First-principles data

compound & symmetry & case & theory & remark & result \\
\hline
cubic Si (silicon) & Fd-3m & Pd on Si's site at the 90° Shockley partial, Burgers vector 1/6⟨112⟩, line along ⟨110⟩, glide plane (111), core structure: glide set, with the double-period reconstruction, one defect per 15.4 Å of line & r2SCAN & - & distance between palladium and its closest atom in the bulk, charge 0 2.34 Å; Löwdin atomic charge on Pd in the bulk (q = 0) 0.38 e; relaxation volume in the bulk, charge state 0 -2.1 Å3 \\
interstitial Pd in amorphous Si3N4 & - & charge +1, mean over cells' lowest sites & r2SCAN & this method missed its lab check; a learned potential made the glass; the guest binds to a flaw of the glass in some cells & nearest-neighbor distance of Pd 2.09 Å \\